Q: What does GGA-PBEsol give for CrNb2B2 (P4/mbm)?
A: The density is 7.69 g/cm^3, the energy relative to the most stable decomposition products is -13 meV per atom and the DOS(EF) is 0.31 per eV per atom.

Q: What does r²SCAN give for Ge5Te6 (C2)?
A: The density is 5.44 g/cm^3, the energy relative to the most stable decomposition products is 58 meV per atom and the cohesive energy is 3.01 eV atom⁻¹.